Calculated properties

Formula; Space group; Case; Method; Remark; Result
monoclinic gallium sesquioxide; -; Sn at the Ga position adjacent to a vacant O site, Ga site with 4 O neighbours at a mean 1.84 Å and O site with 3 Ga neighbours at a mean 1.91 Å, magnetic moment 1 μ_B at q = +2 and 0 μ_B at q = +1, metastable configuration at q = +2; DFT (r2SCAN); "one charge is never the lowest (negative U); the pair isn't bound at some charges; this method missed its lab check"; "(+1/+2) thermodynamic transition level above the valence band edge 0.35 eV; (+1/+2) thermodynamic transition level below the conduction band edge 2.67 eV"
tungsten(IV) selenide; -; Se recoil, 2H polytype, 3 W bonds, 150-atom cell, 0 K, lattice relaxed with r2SCAN+rVV10, recoil direction [-1 0.24 0.76 0.03], 38° from a bond, straight path passing 1.0 Å from the Se atom 3.1 Å ahead, single trajectory, initial kinetic energy 27.1 eV; RPBE on r2SCAN geometries; not checked against measurements; stored energy of the relaxed damage 6.68 eV
bare RuAl(110) surface; -; ordered monolayer of the carboxylic acid C12H25NO2 (R-COOH → RCOO* + ½ H2, R = 11-aminoundecyl), 3.19 molecules/nm², 2 per cell; rev-vdW-DF2; "this kind of calculation missed its lab check; r2SCAN+rVV10's magnetism here may be an artefact; such tilts were far too large"; average tail tilt angle from the surface normal 57 °
cubic ruthenium monosilicide; Pm-3m; shear plane (112), shear direction [-1-11], remaining stresses zero; DFT (PBEsol); past the first instability in r2SCAN; "shear force per unit deformed area at 17.5% shear strain 18.4 GPa; shear force per unit deformed area at 19.2% shear strain 18.5 GPa; shear force per unit deformed area at 21% shear strain 18.3 GPa; shear force per unit deformed area at 24.5% shear strain 17.8 GPa"
amorphous In-Ga-Zn-O (In:Ga:Zn = 1:1:4); -; "Zn atom (bonded to 4 O; 3.58 Å from the defect) at an O vacancy holding one H (charge -1; as H on metal; the missing O was bonded to 1 In and 3 Zn; nearest metals Zn at 1.7 Å, Zn at 1.9 Å, Zn at 2.0 Å, In at 2.4 Å and Zn at 3.6 Å)"; HSE06 on r2SCAN geometries; "such values missed their lab check; a learned potential made the glass; it may ionize in a larger cell; metals trap two of the electrons, and in HSE06 such forms are almost never as stable as charge +1; includes a lasting rearrangement of the glass"; ⁶⁷Zn quadrupole coupling constant (C_Q) 19.7 MHz
w-aluminium nitride; -; Pd at the Al position, charge +1, spin 1, about C3v symmetry, nucleus: Al with 4 N at 1.88 to 1.98 Å, 4.82 Å from the atom with the most spin; PBEsol on HSE06 geometries; -; "²⁷Al quadrupolar coupling constant 7.04 MHz; atomic spin population (Voronoi partitioning) 0.000 electrons"
GaAs(110)-supported Mg_2 cluster (bare support); -; adsorbed without reacting with the surface; DFT (PBEsol); the same calculation in r2SCAN+rVV10 missed its lab check; flat-lying to heaped or upright conversion energy 0.80 eV
(110) surface of tungsten, initially bare, with 7.1 fluorine atoms added per square nanometer; -; recoil ejection of WF2 from the surface, whole WF2 group kicked away from the surface along its normal, ligands shared with neighbours included, 10 W-W and 3 F-W surface bonds, W 1.55 Å below the topmost atom, 0.85 nm² slab cell at 0 K, single trajectory, 12.25 eV recoil; r2SCAN molecular dynamics; -; largest displacement of any substrate atom when the WF2 fragment breaks free of the surface 0.74 Å
Rh in place of one Nb atom 4.6 Å below the Nb(110) surface; -; -; RPBE on rescaled rev-vdW-DF2 geometries; the same calculation in rev-vdW-DF2 missed its lab check on pure metals; formation energy of substitutional Rh on the Nb site (referenced to the elemental solids) -1.32 eV
the gas-phase ligand exchange MoH2Cl3 + BH3 → MoH3Cl2 + BH2Cl; -; -; ωB97X-D3(BJ); -; "length of the newly formed Mo–H bond in the first product 1.65 Å; Mayer bond order (MBO) of the newly formed Mo–H bond in the first product 0.95; Mo Hirshfeld charge (first product) 0.53 e"
cubic trimolybdenum silicide; Pm-3n; Cr3Si-type crystal, [110] tensile test, cell otherwise free to relax; DFT (r2SCAN); -; "Cauchy stress at 1% tensile strain 3.24 GPa; Cauchy stress at 2.5% tensile strain 7.76 GPa; Cauchy stress at 5% tensile strain 14.4 GPa; Cauchy stress at 7.5% tensile strain 20.0 GPa; Cauchy stress at 10% tensile strain 24.3 GPa; Cauchy stress at 12.5% tensile strain 27.4 GPa"
Al2SbAs; P-4m2; interstitial Ar, an ordered alloy; DD-RSH-CAM; -; d_min(Ar–As), q = +2 2.78 Å
cubic cobalt monosilicide; P213; Br at a vacancy trap on the Co sublattice, Br adjacent to 7 Si and 6 Co, including the cost of creating the vacancy, HBr as Br source with H2 as by-product, elemental reservoir for the removed Co; RPBE on rescaled r2SCAN geometries; not checked against measurements; "solution energy without ZPE correction 8.26 eV; E_sol incl. r2SCAN ZPE 8.26 eV"
hydroxylated monoclinic HfO2(-111), with 2.3 terminal OH and 2.3 bridging OH per nm²; -; "C atom (in C5H7O2; bonded to O and 2 C; one of 2 alike) of reacted acetylacetone (enol) (split into C5H7O2 (on Hf) and H (on O)), coverage 0.76 per nm²"; PBEsol ΔSCF on r2SCAN+rVV10 geometries; "not checked against measurements; other products may be lower; less sure, as electrons probably drifted into a level that the hole pulls down"; C 1s binding energy shift referenced to the C bonded to O and 2 C in gas-phase Hacac, C-O bond length 1.25 Å, C-C bond lengths 1.43 to 1.50 Å -0.68 eV
aluminum on the silicon site near the interface of Si3N4 on polar-face Al0.25Ga0.75N; -; d = 2.6 Å into a-Si3N4 from the metal-polar (0001) Al0.25Ga0.75N interface (#1), 4 N nearest neighbours; hybrid DFT (HSE06); "one site in one model; the defect moves or rebonds away from this site"; "net magnetic moment (spin only) in charge state -1 0.00 μ_B; closest-neighbor bond length of the Al atom, to N, charge state -1 1.737 Å; IAO partial charge on Al (charge state -1) 1.11 e"
gaseous In(NMe2)3; -; name: tris(dimethylamido)indium; binary-encounter-Bethe (BEB) theory on G0W0 levels//ωB97X-D3(BJ); not checked against measurements; "Maxwellian electron-impact ionization rate coefficient at T_e = 2 eV 1.4e-15 m³/s; Maxwellian electron-impact ionization rate coefficient at T_e = 3 eV 8.6e-15 m³/s; Maxwellian electron-impact ionization rate coefficient at T_e = 5 eV 4.7e-14 m³/s; Maxwellian electron-impact ionization rate coefficient at T_e = 10 eV 2.2e-13 m³/s"
amorphous InGaO_x (In/Ga = 1/1); -; nearest metal to an H on metal at an O vacancy holding two H (charge 0); HSE06 ΔSCF on r2SCAN geometries; "not checked against measurements; a learned potential made the glass; some sites include a lasting rearrangement of the glass"; "In 3d core-level shift (CLS) averaged over 7 In sites and referenced to the mean In binding energy in the defect-free film -0.04 eV; In 3d BE shift vs. the defect-free film's In mean (lowest of 7 In sites) -0.35 eV; In 3d chemical shift with respect to the average In 3d binding energy in the defect-free film, highest of 7 sites where that atom is indium 0.24 eV; 1σ of the In 3d CLS (N = 7 sites with In as that atom) 0.21 eV"
rutile TiO2; P42/mnm; Re on Ti's site, charge 0, spin 3/2, about D2h symmetry; PBEsol on HSE06 geometries; -; "spin population summed over all O atoms 0.64 electrons; spin population summed over all Re atoms 1.77 electrons; spin population summed over all Ti atoms 0.58 electrons"
amorphous In-Ga-Zn-O (In:Ga:Zn = 1:2:1); -; "O atom (bonded to 2 Ga and 1 Zn; 3.94 Å from the defect) at an O vacancy holding two H (charge +2; as one H on metal and a hydroxyl; the missing O was bonded to 2 Ga and 1 Zn; nearest metals Ga at 1.6 Å, Zn at 2.7 Å, Ga at 2.8 Å, Ga at 2.8 Å and Ga at 3.1 Å)"; DFT (r2SCAN); "not checked against measurements; a learned potential made the glass; without the cell's charged background, about 0.2 eV higher per unit of positive charge; with the core hole its sign may differ"; "initial-state O 1s core-level binding energy shift relative to the O average in the defect-free film 0.16 eV; O 1s binding energy shift in the initial-state approximation, relative to the same atom without the defect 0.24 eV"
monoclinic ZrO2; P21/c; Cl on O's site next to Sr on Zr's site, charge -2, spin 1/2, on the O site with 3 Zr at a mean 2.09 Å, about C1 symmetry, nucleus: Zr with 7 O at 2.05 to 2.27 Å, 5.57 Å from the atom with the most spin; hybrid DFT (HSE06); "hardly checked against measurements for such a metal; much of the isotropic part may be the PAW potential's error; the isotropic part is numerically unsure by about 3 MHz; the orbital term is left out, and may be large; the isotropic part lacks core polarization"; "⁹¹Zr hyperfine interaction tensor eigenvalue closest to zero -4.74 MHz; zirconium-91 principal hyperfine coupling (intermediate in magnitude) -5.48 MHz; largest-magnitude principal value of the ⁹¹Zr hyperfine tensor -5.82 MHz"
reaction Ni(dmap)2* → Ni(CH3N(CH3)CH2C(CH3)O)(dmap)* + H* on Ni/Si-terminated NiSi(111) precovered with 2.6 N(CH3)2 per nm²; -; 1.54 nm² cell, dmap: 1-dimethylamino-2-propoxide; harmonic transition-state theory on rev-vdW-DF2; "this method missed its lab check on clean surfaces' barriers; the layer rearranges into a higher form than its reference, and a lower one may exist; a lower path, on which other bonds change too, may exist; any barrier to entering the layer is left out; may be too fast, as any rise to the separated fragments isn't counted"; log₁₀ of the reaction probability per gas-surface collision at 300 °C, without blocking by the layer -0.5
bare zinc-blende ZnS(110); -; "surface Zn atom (bonded to 3 S, and to Cl of the adsorbate; level with the adsorbate-free surface's top heavy atom) beside reacted SiCl4 (split into Cl3Si (on S and Zn) and Cl (on Zn)), adsorbate coverage of 0.82 per nm²"; HSE06 ΔSCF on r2SCAN+rVV10 geometries; "its lab check passed, but had no case like this; other products may be lower"; binding energy offset of the zinc 2p3/2 photoemission peak from the substrate's own peak 0.00 eV
perovskite-phase SrTiO3 with Ba occupying 1 of the Sr sites and Hf occupying 1 of the Ti sites in 8 formula units; -; one quasi-random cell, stress-free, space group R3; r2SCAN+rVV10; not checked against measurements; "relative contribution of O orbitals to the VB edge 0.98; proportion of the conduction band edge derived from titanium states 0.91; proportion of the conduction band edge derived from oxygen states 0.06"
non-crystalline HfO2 layer over a non-crystalline In2O3 underlayer; -; "O vacancy with 2 N in place of 2 O beside it (charge +3; spin moment 1 μB; 1.0 Å into the amorphous In2O3 from the interface; nearest its centre are O at 1.7 Å, In at 1.8 Å and Hf at 2.2 Å) in a stack"; PBEsol on HSE06 geometries; "atoms' shifts narrowly missed their lab check; one small model of the interface; includes a wider rearrangement of the stack; an unsure alignment; atoms move off their sites; the defect has rebonded away from its first site"; "initial-state O 1s BE with the defect minus that without it, for one atom 1.7 Å from the defect center 0.27 eV; initial-state In 3d BE with the defect minus that without it, for one atom 1.8 Å from the defect center 0.61 eV; initial-state Hf 4f BE with the defect minus that without it, for one atom 2.2 Å from the defect center -0.04 eV; defect-induced initial-state O 1s binding-energy shift for one atom 2.3 Å from the defect center (lower-valued of 2 site types at that distance) 0.32 eV; initial-state O 1s BE shift due to the defect for the atom with the higher of 2 distinct values 2.3 Å from its center 0.84 eV; initial-state In 3d BE with the defect minus that without it, for one atom 2.6 Å from the defect center 0.52 eV"